Task: estimate the r²SCAN+rVV10 result for Cs$_{2}$Pt$_{3}$In$_{4}$Sb (cesium platinum indium antimonide) in R-3m.
Answer: magnetic moment 0.00 μB per atom

Q: What does DD-r²SCANH with spin-orbit coupling give for SrBeBiH (strontium beryllium bismuth hydride) in P-3m1?
A: The excess of the least direct gap over the band gap by DD-r2SCANH is 1.05 eV.